compound  symmetry  method  result  lab value
La3Pd4In7  C2/m  r2SCAN  occupation n_5s per In atom 1.1; In 5s-band center vs. EF (occupied states) -5.72 eV; occupation n_5p per In atom 2.0; In 5p-band center vs. EF (occupied states) -2.70 eV  -
Y3IrSi2  Pnma  r2SCAN  average Bader charge of Y 1.61 e; average Bader charge of Ir -2.13 e; average Bader charge of Si -1.35 e  -
Sc2Pt2Al  C2/c  r2SCAN  imaginary dielectric function ε2 (interband only) at 0.5 eV 84; imaginary dielectric function ε2 (interband only) at 0.75 eV 48; imaginary dielectric function ε2 (interband only) at 1 eV 33; imaginary dielectric function ε2 (interband only) at 1.25 eV 24; imaginary dielectric function ε2 (interband only) at 1.5 eV 19; imaginary dielectric function ε2 (interband only) at 2 eV 15  -
Ni5Si2  C2/c  r2SCAN  average Bader volume per Ni atom 11.2 Å^3; average Bader volume per Si atom 10.2 Å^3  -
Sc4PdPt2Ag  R-3m  r2SCAN  occupation n_3d per Sc atom 1.8; Sc 3d-band center vs. EF (occupied states) -2.59 eV; occupation n_4d per Pd atom 9.3; Pd 4d-band center vs. EF (occupied states) -3.67 eV; occupation n_5d per Pt atom 9.0; Pt 5d-band center vs. EF (occupied states) -3.81 eV  -
BaZnSn2  Cmcm  r2SCAN  electric field gradient Vzz at Ba -2.97 ×10²¹ V/m²; ηQ(Ba) 0.56; absolute value of the nuclear quadrupole coupling constant of barium 17.0 MHz; position of the highest-frequency peak in the barium NQR spectrum 8.91 MHz; electric field gradient Vzz at Zn 1.25 ×10²¹ V/m²; ηQ(Zn) 0.08  -
Nb6RhPt  Pm-3  r2SCAN  λ_dip (reflectance) 600 nm; reflectance at the dip minimum 64 %  -
Cs3BP2  C2/c  r2SCAN+rVV10  G 7.5 GPa; Young's modulus E 19.7 GPa; Poisson's ratio (μ) 0.31; ρ 3.62 g/cm³; modulus of hydrostatic compression 17.6 GPa; Ranganathan–Ostoja-Starzewski anisotropy index 0.51  Cs3BP2 (phase not stated): density = 3.548 g/cm³ (single crystal, calculated from X-ray cell)
MgCdSe2  Cm  r2SCAN+rVV10  electron band mass 0.18 m0  -
Ni3MnCr2(PO4)6  R3  r2SCAN+U  occupation n_3p per P atom 1.0; centroid of the occupied P 3p PDOS (E_VBM = 0) -5.63 eV; occupation n_2p per O atom 5.0; centroid of the occupied O 2p PDOS (E_VBM = 0) -3.51 eV  -
BaZrGeO5  C2/c  r2SCAN  density-of-states mass of conduction electrons 0.60 m0; effective density of states in the conduction band at 300 K 1.2e+19 cm⁻³; CB1–CB2 separation 0.86 eV; valence-band hole effective mass 1.4 m0; valence-band density-of-states effective mass 8.7 m0; 300 K effective density of valence-band states NV 6.4e+20 cm⁻³  -
Am(H2SO4)2(HSO4)2  P-1  r2SCAN+rVV10  mean atomic volume 11.6 Å^3/atom  -
Ca2PbHfO6  P21/c  r2SCAN  theoretical smallest direct band-gap energy Eg,dir 3.09 eV; theoretical band gap in the presence of spin-orbit coupling 2.94 eV  -
TlAg2SnBr8  P-1  r2SCAN+rVV10  energy above the ground-state hull 57 meV/atom; cohesive energy 2.60 eV atom⁻¹; ρ 5.52 g/cm³; spin-orbit-corrected formation energy per atom -0.577 eV atom⁻¹  -
W3PdB3  Cmcm  r2SCAN  G 171 GPa; Young's modulus E 436 GPa; Poisson's ratio (μ) 0.27; ρ 14.8 g/cm³; modulus of hydrostatic compression 322 GPa; Ranganathan–Ostoja-Starzewski anisotropy index 0.40  -
Ti2Cr  I4/mmm  r2SCAN  minimum titanium–chromium bond distance d_min 2.77 angstrom  -